First-principles data

[r²SCAN+D3(BJ)-ATM] CsSrCO3F (P-6m2), +1.5% (11-20) biaxial strain, out-of-plane dimension fixed: min. optical phonon freq. at Γ (imag. as negative) = 86.26 cm-1, average ε∞ = 2.420, long-wavelength refractive index n∞ averaged over polarisation directions = 1.556
[PBEsol] Ca2Y2AgAuSe2Te4 (Amm2), same cell size and shape as Sr2Y2AgAuSe2Te4: min. optical phonon freq. at Γ (imag. as negative) = 18.72 cm-1
[PBEsol] Zr2AuB2 (Cmmm): min. optical phonon freq. at Γ (imag. as negative) = 100.5 cm-1, electron-phonon coupling constant λ = 0.639, electronic MFP λe (T = 300 K) = 5.048 nm
[r2SCAN] ScZrRhCu (F-43m): min. optical phonon freq. at Γ (imag. as negative) = 80.71 cm-1
[PBEsol] CaMg3P2N6 (P1): min. optical phonon freq. at Γ (imag. as negative) = 190.7 cm-1, average ε∞ = 4.474, long-wavelength refractive index n∞ averaged over polarisation directions = 2.115
[PBEsol] La2Zn3 (P-3m1): min. optical phonon freq. at Γ (imag. as negative) = 74.06 cm-1, phonon-limited in-plane resistivity ρab at 300 K = 94.58 micro-ohm cm, ρph(300 K) along c = 64.79 micro-ohm cm, electron-phonon coupling constant λ = 1.024, electronic MFP λe (T = 300 K) = 2.327 nm
[HSE06] TiIr7 (Fm-3m), +1% biaxial strain in the (001) plane: min. optical phonon freq. at Γ (imag. as negative) = 103.6 cm-1
[LDA] FeV (Pm-3m), -3% biaxial strain in the (001) plane (remark: doubtful): min. optical phonon freq. at Γ (imag. as negative) = 189.1 cm-1
[r2SCAN] CrPdNi4 (F-43m), on the lattice of WPdNi4: min. optical phonon freq. at Γ (imag. as negative) = 36.62 cm-1
[r2SCAN] Cs3RbLi2P2 (Pm), -1.5% uniaxial strain along [100]: min. optical phonon freq. at Γ (imag. as negative) = 37.18 cm-1, average ε∞ = 5.451, long-wavelength refractive index n∞ averaged over polarisation directions = 2.335
[r²SCAN+D3(BJ)] AsOF (Pna2_1), uniaxial [001] strain of +3%: min. optical phonon freq. at Γ (imag. as negative) = 51.63 cm-1
[r2SCAN] Hg2Zn3S2Se3 (R3m), on the lattice of Cd2Zn3S2Se3: min. optical phonon freq. at Γ (imag. as negative) = 19.26 cm-1
[PET-OMat-S (machine-learned potential)] Sc3In2Al2N7 (R-3m), -1% biaxial strain parallel to (0001): min. optical phonon freq. at Γ (imag. as negative) = 73.19 cm-1
[N12] Ir3Rh (Pm-3m): min. optical phonon freq. at Γ (imag. as negative) = 135.0 cm-1
[r2SCAN] Na2KPS4 (I-42m), same cell size and shape as Na2TlPS4: min. optical phonon freq. at Γ (imag. as negative) = 70.97 cm-1, average ε∞ = 3.395, long-wavelength refractive index n∞ averaged over polarisation directions = 1.843, refractive index difference ne − no = -0.001
[r2SCAN] Mg2STe (R3m), +4.5% biaxial strain parallel to (0001): min. optical phonon freq. at Γ (imag. as negative) = 70.03 cm-1, mean phonon thermal conductivity κph at a temperature of 300 K = 7.135 W m-1 K-1, lattice contribution to the thermal conductivity normal to the c axis at 300 K = 7.474 W m-1 K-1, c-axis phonon thermal conductivity κph at T = 300 K = 6.457 W m-1 K-1, average lattice thermal conductivity of the isotopically pure crystal at 300 K = 7.419 W m-1 K-1